DFT results

- Ti4CdC2P (space group P-6m2): HISS density of states within about 0.2 eV of the Fermi level 0.400 states/eV per atom
- Ca6S5Se (space group C2/m): LDA volume 22.3 Å³ per atom